{"compound": "In4CuAg", "system": "film, in (100) orientation,, around 10 angstroms thick, outermost indium swapped out for tin", "method": "r²SCAN", "work function [eV]": 4.3}
{"compound": "Ti2La2SiO9", "space_group": "C2/m", "system": "Si_i (q = 0) center, periodic cell with 28 atoms", "method": "MS2", "computed widest gap near the Fermi level [eV]": 2.085, "computed gap between filled and empty levels [eV]": 0.000}